Simulation summary

- SnGaZnSb$_3$ (space group Imm2), Ge dopant on a Ga site: derived from HSE06, and from a hydrogen-like model (on r2SCAN+rVV10's band mass), and from the study of a defect (r2SCAN+rVV10, against HSE06's band edges) formation energy of the ionised germanium dopant for a Fermi level at the conduction band edge 0.65 eV